r2SCAN meta-GGA predicts that TlCu3Se2 [C2/m] has an average Bader volume of Tl of 30.1 Å^3, an average Bader volume of Cu of 12.7 Å^3 and an average Bader volume of Se of 25.0 Å^3.
r2SCAN meta-GGA predicts that Ca$_2$Ru$_2$O$_7$ [Ima2] has an average Bader volume of Ca of 11.9 Å^3, an average Bader volume of Ru of 9.8 Å^3 and an average Bader volume of O of 12.8 Å^3.
r2SCAN meta-GGA gives Mn$_3$B$_4$ [Immm] an average Bader volume of Mn of 8.7 Å^3 and an average Bader volume of B of 7.7 Å^3.
r2SCAN+rVV10 gives Na$_2$PuZr$_2$Se$_6$ [C2/m] an average Bader volume of Na of 9.4 Å^3, an average Bader volume of Pu of 21.1 Å^3, an average Bader volume of Zr of 14.0 Å^3 and an average Bader volume of Se of 35.4 Å^3.
r2SCAN meta-GGA gives Nb$_2$Co$_4$Zn$_3$ [C2/m] an average Bader volume of Nb of 13.8 Å^3, an average Bader volume of Co of 13.3 Å^3 and an average Bader volume of Zn of 12.6 Å^3.
r2SCAN+rVV10 gives SrNi$_4$Bi$_{12}$ [Im-3] an average Bader volume of Sr of 20.4 Å^3, an average Bader volume of Ni of 15.0 Å^3 and an average Bader volume of Bi of 30.5 Å^3.
r2SCAN meta-GGA predicts that ordered Sr$_{0.25}$Ca$_{0.75}$ [P4/mmm] has an average Bader volume of Sr of 34.7 Å^3 and an average Bader volume of Ca of 50.2 Å^3.
r2SCAN+rVV10 predicts that CsLi$_2$TeCl [I4mm] has an average Bader volume of Cs of 39.7 Å^3, an average Bader volume of Li of 3.9 Å^3, an average Bader volume of Te of 56.1 Å^3 and an average Bader volume of Cl of 38.6 Å^3.
r2SCAN+rVV10 gives C$_8$H$_3$BrO$_4$Zn [P2$_1$/c] an average Bader volume of Zn of 11.0 Å^3, an average Bader volume of H of 6.3 Å^3, an average Bader volume of C of 9.0 Å^3, an average Bader volume of O of 15.5 Å^3 and an average Bader volume of Br of 36.2 Å^3.
r2SCAN meta-GGA gives Sr$_2$YPtO$_6$ [P2$_1$/c] an average Bader volume of Sr of 16.6 Å^3, an average Bader volume of Y of 11.8 Å^3, an average Bader volume of Pt of 11.5 Å^3 and an average Bader volume of O of 13.6 Å^3.
r2SCAN meta-GGA gives Sr$_2$IrAu$_3$Ge$_4$ [P-4m2] an average Bader volume of Sr of 18.3 Å^3, an average Bader volume of Ir of 24.1 Å^3, an average Bader volume of Au of 24.9 Å^3 and an average Bader volume of Ge of 18.2 Å^3.
r2SCAN+rVV10 gives TlSnPS$_4$ [Pna2$_1$] an average Bader volume of Tl of 30.2 Å^3, an average Bader volume of Sn of 22.5 Å^3, an average Bader volume of P of 9.7 Å^3 and an average Bader volume of S of 27.5 Å^3.
r2SCAN+rVV10 predicts that Tl2PuSnSe4 [P2/m] has an average Bader volume of Tl of 30.7 Å^3, an average Bader volume of Pu of 20.9 Å^3, an average Bader volume of Sn of 22.4 Å^3 and an average Bader volume of Se of 31.9 Å^3.
r2SCAN meta-GGA gives Sc$_2$Cr$_4$Si$_3$C$_3$ [C2/c] an average Bader volume of Sc of 9.9 Å^3, an average Bader volume of Cr of 9.3 Å^3, an average Bader volume of Si of 17.7 Å^3 and an average Bader volume of C of 10.8 Å^3.
r2SCAN meta-GGA predicts that ordered Sc$_3$PTe$_{1.5}$S$_{0.5}$ [C2/m] has an average Bader volume of Sc of 11.5 Å^3, an average Bader volume of P of 28.7 Å^3, an average Bader volume of Te of 35.9 Å^3 and an average Bader volume of S of 26.5 Å^3.
r2SCAN meta-GGA predicts that FeB$_4$ [P6$_3$/mmc] has an average Bader volume of Fe of 9.2 Å^3 and an average Bader volume of B of 6.6 Å^3.
r2SCAN meta-GGA predicts that Ga2SiF6 [Fm-3m] has an average Bader volume of Ga of 21.2 Å^3, an average Bader volume of Si of 2.3 Å^3 and an average Bader volume of F of 14.2 Å^3.
r2SCAN meta-GGA gives VMnIr2 [Pmm2] an average Bader volume of V of 9.0 Å^3, an average Bader volume of Mn of 9.6 Å^3 and an average Bader volume of Ir of 17.9 Å^3.
r2SCAN+rVV10 predicts that RaYbAgSe$_3$ [Cmcm] has an average Bader volume of Ag of 20.0 Å^3, an average Bader volume of Ra of 30.4 Å^3, an average Bader volume of Yb of 15.6 Å^3 and an average Bader volume of Se of 32.6 Å^3.
r2SCAN meta-GGA predicts that Ag$_5$Au$_4$Sb [P-1] has an average Bader volume of Ag of 16.4 Å^3, an average Bader volume of Au of 19.8 Å^3 and an average Bader volume of Sb of 20.0 Å^3.
r2SCAN+rVV10 predicts that Sr$_2$LaSnSe$_5$ [Cmc2$_1$] has an average Bader volume of Sr of 20.2 Å^3, an average Bader volume of La of 22.1 Å^3, an average Bader volume of Sn of 21.7 Å^3 and an average Bader volume of Se of 35.3 Å^3.
r2SCAN meta-GGA gives NiRuZnGa [Pmmm] an average Bader volume of Ni of 12.2 Å^3, an average Bader volume of Ru of 16.2 Å^3, an average Bader volume of Zn of 10.7 Å^3 and an average Bader volume of Ga of 11.5 Å^3.
r2SCAN meta-GGA gives Ni$_{14}$PtSn [Amm2] an average Bader volume of Ni of 11.0 Å^3, an average Bader volume of Pt of 16.8 Å^3 and an average Bader volume of Sn of 13.6 Å^3.
r2SCAN meta-GGA predicts that ordered AgGa$_{0.5}$Al$_{1.5}$ [P2$_1$/m] has an average Bader volume of Ag of 23.8 Å^3, an average Bader volume of Ga of 22.0 Å^3 and an average Bader volume of Al of 12.9 Å^3.
r2SCAN meta-GGA gives Lu$_3$CmS$_6$ [P2$_1$/m] an average Bader volume of Lu of 13.8 Å^3, a mean atomic basin volume of curium from Bader analysis of 19.0 Å^3 and an average Bader volume of S of 27.2 Å^3.
r2SCAN meta-GGA gives Pd3InSb2 [Cmcm] an average Bader volume of Pd of 19.2 Å^3, an average Bader volume of In of 19.5 Å^3 and an average Bader volume of Sb of 22.4 Å^3.
r2SCAN meta-GGA predicts that EuIr$_2$Si$_2$ [I4/mmm] has an average Bader volume of Eu of 17.3 Å^3, an average Bader volume of Ir of 21.6 Å^3 and an average Bader volume of Si of 12.5 Å^3.
r2SCAN meta-GGA predicts that Sc$_3$Ti$_4$ [P6$_3$/m] has an average Bader volume of Sc of 14.6 Å^3 and an average Bader volume of Ti of 24.7 Å^3.
r2SCAN meta-GGA predicts that PbBAsO$_5$ [P3$_1$] has an average Bader volume of Pb of 20.6 Å^3, an average Bader volume of B of 1.2 Å^3, an average Bader volume of As of 7.9 Å^3 and an average Bader volume of O of 14.6 Å^3.
r2SCAN meta-GGA gives Ta$_{14}$AuS$_2$ [R-3] an average Bader volume of Ta of 17.1 Å^3, an average Bader volume of Au of 22.3 Å^3 and an average Bader volume of S of 16.3 Å^3.
r2SCAN meta-GGA predicts that NdNi₉In₂ [No. 127] has an average Bader volume of Nd of 18.0 Å^3, an average Bader volume of Ni of 12.6 Å^3 and an average Bader volume of In of 16.3 Å^3.
r2SCAN meta-GGA gives La$_2$Rh$_3$ZnSb$_4$ [P-4m2] an average Bader volume of La of 23.0 Å^3, an average Bader volume of Rh of 21.5 Å^3, an average Bader volume of Zn of 15.9 Å^3 and an average Bader volume of Sb of 23.8 Å^3.